Calculated properties

periclase (magnesium oxide), Os on the Mg site (OsMg), charge +3, spin 3/2, about Oh symmetry, nucleus: Mg with 6 O at 2.03 to 2.18 Å, 3.06 Å from the atom with the most spin, mean of 12 alike by r²SCAN on HSE06 geometries (remark: the isotropic part lacks core polarization) → isotropic HFCC of magnesium-25 -0.73 MHz, anisotropic ²⁵Mg hyperfine coupling constant b (A∥ = a + 2b) -0.18 MHz
monoclinic hafnia (space group P21/c), Ta–Mg complex (TaHf–MgHf), charge 0, spin 1/2, about C1 symmetry, nucleus: Mg with 6 O at 2.01 to 2.25 Å, part of the defect, 2.16 Å from the atom with the most spin by HSE06 (remark: this charge is never the stable one; the isotropic part lacks core polarization) → isotropic HFCC of magnesium-25 2.04 MHz, anisotropic ²⁵Mg hyperfine coupling constant b (A∥ = a + 2b) -0.25 MHz
bixbyite indium(III) oxide (space group Ia-3), Sn–Mg complex (SnIn–MgIn), charge +1, spin 1/2, on the In site with 6 O at a mean 2.18 Å and the In site with 6 O at a mean 2.19 Å, about C1 symmetry, nucleus: Mg with 6 O at 2.09 to 2.24 Å, part of the defect, 2.09 Å from the atom with the most spin by r²SCAN on HSE06 geometries (remark: the isotropic part lacks core polarization) → isotropic HFCC of magnesium-25 3.56 MHz, anisotropic ²⁵Mg hyperfine coupling constant b (A∥ = a + 2b) -0.17 MHz
wurtzite aluminum nitride (space group P63mc), vacancy–Mg complex (VAl–MgAl), charge -1, spin 3/2, about Cs symmetry, nucleus: Mg with 4 N at 2.00 to 2.03 Å, part of the defect, 2.02 Å from the atom with the most spin by DD-PBE0 on HSE06 geometries (remark: the isotropic part lacks core polarization) → isotropic HFCC of magnesium-25 0.96 MHz, anisotropic ²⁵Mg hyperfine coupling constant b (A∥ = a + 2b) -0.15 MHz
ordered Hf0.5Zr0.5O2 (space group Pc), vacancy–Mg complex (VO–MgHf), polar orthorhombic phase, Hf and Zr in alternate (001) planes, charge +1, spin 1/2, on the O site with 2 Hf and 1 Zr at a mean 2.11 Å, about C1 symmetry, nucleus: Mg with 6 O at 2.06 to 2.31 Å, part of the defect, 2.21 Å from the atom with the most spin by PBEsol on HSE06 geometries (remark: this charge is never the stable one; the isotropic part lacks core polarization) → isotropic HFCC of magnesium-25 1.68 MHz, anisotropic ²⁵Mg hyperfine coupling constant b (A∥ = a + 2b) -0.22 MHz
4H-silicon carbide, vanadium on the Si site adjacent to Mg on the Si site, 4H polytype, charge -2, spin 1/2, on the quasi-cubic site of Si and the quasi-cubic site of Si, about C1 symmetry, nucleus: Mg with 4 C at 2.08 to 2.11 Å, part of the defect, 3.04 Å from the atom with the most spin by DD-PBE0 on HSE06 geometries (remark: the isotropic part lacks core polarization) → isotropic HFCC of magnesium-25 0.90 MHz, anisotropic ²⁵Mg hyperfine coupling constant b (A∥ = a + 2b) 0.25 MHz